DFT results

C3 Ca1 Co3 La3 [Imm2, orthorhombic] by r2SCAN meta-GGA -> total magnetic moment per atom 0.00 μB/atom
Mn2 S1 Se1 [R3m, rhombohedral] by r2SCAN meta-GGA -> total magnetic moment per atom 0.00 μB/atom
Cs2KGaF6 [Fm-3m] by DFT (PBE) -> total magnetic moment per atom 0.00 μB/atom
AsCl7 [P21/m] by r2SCAN+D4 -> total magnetic moment per atom 0.00 μB/atom
Ba2P2PoS5 [P1] by r2SCAN+rVV10 -> total magnetic moment per atom 0.00 μB/atom
Ag1 Cd1 K1 S2 [Cmme, orthorhombic] by HSEsol -> total magnetic moment per atom 0.00 μB/atom
Cs1 F4 Fe1 [P-62m, hexagonal] by r2SCAN meta-GGA -> total magnetic moment per atom 0.00 μB/atom
Ba2PbI6 [P-3] by vdW-DF-cx -> total magnetic moment per atom 0.00 μB/atom
Al1 F4 Na1 [Cmcm, orthorhombic] by r2SCAN meta-GGA -> total magnetic moment per atom 0.00 μB/atom
Bi1 K2 O6 Ta1 [Cmmm, orthorhombic] by r2SCAN meta-GGA -> total magnetic moment per atom 0.00 μB/atom
In1 Na5 O4 [P2_12_12, orthorhombic] by r2SCAN meta-GGA -> total magnetic moment per atom 0.00 μB/atom
Fe3 Mg3 O12 Ti2 [P1, triclinic] by r2SCAN meta-GGA (remark: the magnetic order is undecided) -> total magnetic moment per atom 0.00 μB/atom